Calculated properties

According to r²SCAN on HSE06 geometries, a gallium–nitrogen divacancy (VGa–VN) in α-gallium nitride (charge -1, spin 1/2, about C1 symmetry, nucleus: Ga with 4 N at 1.93 to 1.95 Å, 1.93 Å from the atom with the most spin) has a ⁶⁹Ga quadrupolar coupling constant C_Q of -9.48 MHz and a Voronoi spin population of the atom of -0.004 electrons.